Calculated properties

rev-vdW-DF2 predicts that the band of the rock of CH3 bonded to N (the 3rd highest in wavenumber of 4 such; one mode per cell) at the reacting site after the step O-H* + SiMe2(NMe2)2 → O-SiMe2(NMe2)* + HNMe2 on α-cristobalite SiO2(101) with 4.9 single silanols per nm² (1.6 nm² cell) (remark: not checked against measurements; the product may have lower forms) has an IR intensity per cell with the field normal to the surface of 7.0 km/mol.
r2SCAN+rVV10 gives the band of the bend of SiH bonded to three Si (2 modes per cell) at the reacting site after the step NH3(g) → NH2* + H* (at two bonded surface atoms (bare Si and bare Si)) on Si(110) slab with H atoms on the remaining surface sites (slab model with a cell area of 1.3 nm²) (remark: not checked against measurements; this method's intensities are noisy on Si and Ge, and weak ones by twofold or more; the product may have lower forms) an IR intensity per cell with the field normal to the surface of 1.8 km/mol.